Simulation summary

* WCr, slab cut parallel to the (001) plane, ~12 Å thick, outermost W replaced by Mo: MS-PBEl density of electronic states g(E) within roughly 0.2 eV on either side of the Fermi level 0.856 states/eV per atom